Calculated properties

Task: estimate the harmonic transition-state theory on RPBE//rev-vdW-DF2 result for the reaction Zr(MeCp)2* → Zr(MeCp)* + (MeCp)* on Al-terminated D023-ZrAl3(110).
Answer: log10 of the forward rate constant in s⁻¹ (200 °C) 6.6, log10 of the forward rate constant in s⁻¹ (300 °C) 7.7, log10 of the forward rate constant in s⁻¹ (400 °C) 8.5 and log10 of the backward rate constant in s⁻¹ (300 °C, per site at unit coverages) 0.1